crystal & space group & case & theory & remark & result \\
\hline
monoclinic Ge3Sb2Se3Te3 & No. 8 & - & r²SCAN & - & mean bond length at the Se site for 2-fold coordination 2.709 Å \\
inverse spinel Mg2TiO4 & No. 74 & neutral oxygen-site vacancy (next to 3 Mg and 1 Ti), 28-atom cell, from the pure elements & GGA-PBEsol & doubtful: it includes the strain energy of another functional's geometry & defect formation energy 6.31 eV \\